Simulation summary

We ran r²SCAN+rVV10 on the band of the B-F stretch of F bonded to B (one mode per cell) at the reacting site before the step F* + BF2* → BF3 (earlier: BF3 dissociates at its bond to F) on bare Ru(0001) (1.0 nm² cell) (remark: such values missed their lab check in r2SCAN+rVV10) and found that its ν̃_harm is 1230 cm^-1.
When gaseous VBr2 (name: vanadium dibromide) is calculated with CCSD(T)//ωB97X-D3(BJ) (remark: not checked against measurements), the vertical ionisation energy (VIE) is 9.28 eV, the IP_ad is 8.86 eV, the vertical electron affinity (VEA) is 1.55 eV, the EA (adiabatic) is 1.65 eV and the vertical detachment energy of the anion is 1.90 eV.
We ran transition-state theory on rev-vdW-DF2//r²SCAN+rVV10 on the reaction [C2H5O]* + MoOCl4 → Cl* + [C2H5O]MoOCl3 at a full inhibitor layer of ethanol (bound by EtOH → C2H5O* + ½ H2; 6.7 per nm²) on clean TiN(100) (A = 1.78 nm², P = 10 Pa) (remark: not checked against measurements; each molecule is taken to wait as the bound ion; from a constrained structure, not a true saddle; the adsorbed precursor is ionized, so this holds only at about one per cell; with estimated vibrations) and found that its lg(r$_{net}$ / s⁻¹) per site, competing pathways excluded, T = 250 °C is -11.4, its lg(r$_{net}$ / s⁻¹) per site, competing pathways excluded, T = 400 °C is -9.1 and its lg(r$_{net}$ / s⁻¹) per site, competing pathways excluded, T = 550 °C is -7.8.
When the cesium–hafnium neutral-atom pair in isolation (lowest electronic state found, unrestricted calculation) is calculated with scalar-relativistic r²SCAN, the net number of unpaired electrons at 2.8 Å is 3 and the net number of unpaired electrons at 3 Å is 3.
We ran r²SCAN-D4//ωB97X-D3(BJ) on the gas-phase dissociative ionization e⁻ + GaMe2(OH) → GaMe(OH)⁺ + CH3 + 2 e⁻ (remark: not checked against measurements) and found that its thermochemical reaction threshold ΔE(0 K) is 9.74 eV.
When the reaction Si-N + H2O → Si-OH + H-N of one molecule with one Si-N bond in a-SiOCN (11 at.% H, Si$_{40}$O$_{40}$N$_{18}$C$_{10}$H$_{14}$ supercell) (minimum over the sampled bonds of this type) is calculated with PBE0-D3(BJ) on r²SCAN+rVV10 geometries (remark: barely checked against measurements; the glass is a bond-switching model; probably about 0.2 eV too low, to judge by coupled cluster on molecules; the attacked bond doesn't fully break), the saddle-point energy (isolated molecule + pristine glass taken as zero) is 0.21 eV.
When gaseous WCl4(OH)2 is calculated with PBE0-D3(BJ), the molecular dipole is 1.00 D, the HOMO eigenvalue is -8.69 eV, the calculated frontier orbital energy gap is 3.93 eV, the zero-point energy (ZPE) is 86.5 kJ/mol, the standard molar entropy S°_m(298 K) is 428 J/(mol K) and the harmonic frequency of the strongest IR band is 628 cm^-1.
When AlMe2Cl adsorbed on diamond(100)-(2×1), with one H on each dimer atom (undissociated, 0.99 molecules/nm²) is calculated with ωB97M-V//r²SCAN+rVV10 (remark: not checked against measurements), the adsorption energy relative to half a free dimethylaluminum chloride molecule, [AlMe2Cl]2 is 0.15 eV.
We ran r²SCAN+rVV10//rev-vdW-DF2 on adsorbed layer of I atoms on Ni/Si-terminated NiSi(111) (slab cell with a surface area of 1.16 nm²) (remark: not checked against measurements) and found that its E$_{f}$ per adsorbate at 6.0 nm⁻² (average, referenced to I2(g)) is -1.47 eV, its E$_{f}$ per adsorbate at 6.9 nm⁻² (average, referenced to I2(g)) is -1.35 eV and its E$_{f}$ per adsorbate at 7.8 nm⁻² (average, referenced to I2(g)) is -1.22 eV.
When the anation of [Ce(H$_{2}$O)$_{8}$]³⁺ by H$_{2}$PO$_{4}$⁻ in aqueous medium to yield [Ce(H$_{2}$PO$_{4}$)(H$_{2}$O)$_{7}$]²⁺ and H$_{2}$O (ligand, in any protonation state: phosphate) is calculated with r²SCAN-D4/SMD//B3LYP-D4 with 12 explicit outer waters (remark: the same calculation in ωB97M-V/SMD missed its lab check; the method's mean absolute error on like measurements is 1.9 log units; Ce's f orbital was held fixed, which can move it by several kJ/mol), the log10 of the association constant at 25 °C is 1.0.
We ran r²SCAN+rVV10 on atomic F adsorbed on α-quartz SiO2(10-10) with 7.6 vicinal silanols per nm² (coverage 0.76 per nm²) and found that its slab deformation energy is 3.83 eV, its adsorbate-surface interaction energy E$_{int}$ at the adsorbed geometry is -4.87 eV, its E$_{c}$^nl contribution to E$_{ads}$ is -0.12 eV, its zero-point vibrational energy difference upon adsorption is 0.07 eV and its highest harmonic wavenumber of the adsorbate is 775 cm^-1.
When the gas-phase ion-pair formation e⁻ + ZrPhCl3 → ZrCl3⁻ + Ph⁺ + e⁻ is calculated with B2GP-PLYP-D3(BJ)//ωB97X-D3(BJ) (remark: not checked against measurements; a ground state's spin is unsure; spin-contaminated), the thermochemical reaction threshold ΔE(0 K) is 10.46 eV.